DFT results

crystal & system & method & remark & piezoelectric constant e31 [C/m²] & piezoelectric constant e32 [C/m²] & piezoelectric constant e15 [C/m²] & piezoelectric constant e24 [C/m²] \\
\hline
Y–Ti co-doped polar o-phase ZrO2 (Pca2_1) with Y on 6.25% and Ti on 3.12% of cation sites, compensated by vacancies on 1.56% of O sites & 0 GPa, Zr29Y2TiO63 quasirandom supercell, single configuration, single domain, 1-axis on the long axis, 3-axis on the polarization vector as defined from cubic fluorite & PBEsol & not checked against measurements & -1.46 & -1.67 & -0.17 & 0.80 \\